According to DFT-HSE06, the Hf–Zn complex (Hf(Al)–Zn(Al)) in wurtzite AlN (charge +1, spin 1/2, about Cs symmetry, nucleus: N with 3 Al at 1.85 to 1.88 Å and 1 Zn at 1.96 Å, 3.31 Å from the atom with the most spin, mean of 2 alike) has an isotropic hyperfine parameter A_iso of ¹⁴N of 2.38 MHz, a dipolar hyperfine coupling T of ¹⁴N (A∥ = A_iso + 2T) of 3.13 MHz, a ¹⁴N NQCC of 1.07 MHz, an EFG asymmetry parameter η of 0.39, a net unpaired spin inside the atomic Voronoi polyhedron of 0.057 electrons and a s-orbital spin population in the atom's PAW sphere of 0.002 electrons. According to PBEsol on HSE06 geometries, the Be–Mg complex (Be(Ga)–Mg(Ga)) in wurtzite GaN (P6_3mc, no. 186) (charge -1, spin 1/2, about C1 symmetry, nucleus: N with 1 Be at 1.83 Å, 2 Ga at 1.96 to 1.97 Å and 1 Mg at 2.21 Å, with the most spin) has an isotropic hyperfine parameter A_iso of ¹⁴N of 11.5 MHz, a dipolar hyperfine coupling T of ¹⁴N (A∥ = A_iso + 2T) of 18.3 MHz, a ¹⁴N NQCC of 1.65 MHz and a net unpaired spin inside the atomic Voronoi polyhedron of 0.398 electrons.